Simulation summary

| crystal | space group | case | functional | remark | result |
|---|---|---|---|---|---|
| ScAgSe2 | R-3m | - | WC | - | harmonic mean of the directional hole effective masses 0.268 m₀ |
| triclinic C2H8ClN5O | P-1, #2 | uniaxial [001] strain of -1.5% | LDA | - | harmonic mean of the directional hole effective masses 3.772 m₀ |
| cubic YB6 | Pm-3m, #221 | biaxially strained by +2% in the (110) plane, cell otherwise fixed | PBEsol | - | electronic DOS in a window of about ±0.2 eV centered on the Fermi energy 0.126 states/eV per atom; E(ε) − E(0) 9.327 meV/atom; average of the two in-plane principal stresses (tension taken as positive) 7.513 GPa |
| Nb2O5 | Pmma | - | r²SCAN | - | harmonic mean of the directional hole effective masses 1.742 m₀ |
| rhombohedral ErCsS2 | R-3m, #166 | - | Hartree-Fock | - | magnetic moment 0.75 μB/atom |
| trigonal SnAl2CdO6 | P-3m1, #164 | - | rev-vdW-DF2 | - | frequency of the lowest Γ-point optical mode (negative values denote imaginary frequencies) 53.27 1/cm |
| rhombohedral Cu3Co5 | R-3m, #166 | biaxial ε_∥ = +1.5%, (0001) plane | BEEF-vdW | - | theoretical band gap 0.00 eV |
| monoclinic SnCdAg2STe3 | Cc, #9 | - | WC | doubtful: it includes the strain energy of another functional's geometry | enthalpy of formation -0.13 eV per atom |
| monoclinic SnMg2Si2O8 | C2/m, #12 | lattice fixed to that of Mg2SnGe2O8 | B3LYP | - | theoretical min. direct gap 5.445 eV |
| Mo3RuIrPt | Amm2 | -1.2% uniaxial strain along [001] | PBEsol | - | electronic DOS in a window of about ±0.4 eV centered on the Fermi energy 0.777 states/eV per atom; applied uniaxial stress (σ > 0 for tension) -4.505 GPa |
| tetragonal TiCaO3 perovskite | - | uniaxial [110] strain of -0.75% | PBEsol | doubtful | harmonic mean of the directional hole effective masses 0.690 m₀ |
| tetragonal ZnAg4Sc5 | P4/mmm, #123 | - | PBEsol | - | enthalpy of formation -0.32 eV per atom |
| tetragonal Al2CuPSe2 | I-4m2, #119 | - | LDA | - | enthalpy of formation -0.61 eV per atom |
| BaAu3Ni2 | P6/mmm | - | r²SCAN | - | electronic DOS in a window of about ±0.2 eV centered on the Fermi energy 0.584 states/eV per atom; Hill shear modulus 40.38 GPa; Young's modulus E in the Hill approximation 107.7 GPa; C11 139.1 GPa; C12 77.95 GPa; C13 91.58 GPa |
| hexagonal PdBaAs | P-6m2, #187 | - | LDA (VWN) | - | mean magnitude of the group velocity on the Fermi surface 4.248 10⁵ m/s |
| rhombohedral Sn2ZnFeO6 | R3, #146 | - | PET-OMat-S (machine-learned potential) | without LO-TO splitting | highest-frequency Γ mode without LO–TO splitting 578 1/cm |
| trigonal CoNiK2H6 | P-3m1, #164 | - | r²SCAN | - | transverse elastic wave velocity in the polycrystal 2.622 km/s; Debye temperature from elastic constants 375.5 K |
| orthorhombic NiMg2O4 | Cmmm, #65 | lattice fixed to that of Mg2PdO4 | PBEsol+DMFT | - | maximum long-time d-shell magnetic moment in the paramagnetic phase 0.052 μ_B; maximum short-time (τ = 0) d-shell moment 1.188 μ_B |
| rhombohedral AlInY3N5 | R3m, #160 | lattice fixed to that of Sc3InAlN5 | PBEsol | - | harmonic mean of the directional hole effective masses 0.639 m₀ |
| NbSe2 | P63/mmc | -3% uniaxial strain along [1-100] | rev-vdW-DF2 | - | electronic DOS in a window of about ±0.4 eV centered on the Fermi energy 0.605 states/eV per atom; E(ε) − E(0) 8.429 meV/atom; applied uniaxial stress (σ > 0 for tension) -4.179 GPa |
| tetragonal Ni2PtCoSi4 | I4mm, #107 | biaxial ε_∥ = -1.2%, (001) plane | MACE-MPA-0 (machine-learned potential) | - | average volume per atom 12.3 Å³ per atom |
| trigonal ZrCe2O6 | P-3m1, #164 | - | PBEsol | - | crystal density 6.984 g cm⁻³; a-axis length 3.758 Å; lattice constant c 9.085 Å; average Zr-site bond length (8 nearest neighbors) 2.228 Å |
| monoclinic CuGeSiP3 | Cc, #9 | - | r²SCAN | - | average volume per atom 18.4 Å³ per atom |
| orthorhombic NiTiSi2 | Pmn2_1, #31 | - | HSE06 | - | average volume per atom 12.8 Å³ per atom |